DFT results

B3LYP-D4/C-PCM with 12 explicit outer waters gives the water-solvated [Ce(C2O4)(OH)(H2O)4] complex (capped trigonal prismatic, doublet, ligand bound by 2 carboxyl O; ligand, in any protonation state: oxalate) a mean length of the Ce–O bonds to the ligand's carboxyl donors of 2.482 angstrom, a mean Ce–O(hydroxo) distance of 2.330 angstrom, a Ce–water bond distance (avg.) of 2.604 angstrom, a number of hydrogen bonds accepted from the solute by outer-shell water molecules of 9 and a no. of H-bonds accepted from outer H₂O of 7. B3LYP-D4/C-PCM with 12 explicit outer waters predicts that the aqueous species Ce(C3H2O4)(H2O)8⁺ (tricapped trigonal prismatic, doublet, ligand bound by 1 carboxyl O; ligand, in any protonation state: malonate) has a mean length of the Ce–O bonds to the ligand's carboxyl donors of 2.431 angstrom, a Ce–water bond distance (avg.) of 2.647 angstrom, a number of hydrogen bonds accepted from the solute by outer-shell water molecules of 10 and a no. of H-bonds accepted from outer H₂O of 9. B3LYP-D4/C-PCM with 12 explicit outer waters gives aqueous [Ce(C2H4NO2)(H2O)7]²⁺ (tricapped trigonal prismatic, doublet, ligand bound by 2 carboxyl O; ligand, in any protonation state: glycinate) a mean length of the Ce–O bonds to the ligand's carboxyl donors of 2.633 angstrom, a Ce–water bond distance (avg.) of 2.594 angstrom, a number of hydrogen bonds accepted from the solute by outer-shell water molecules of 13 and a no. of H-bonds accepted from outer H₂O of 6.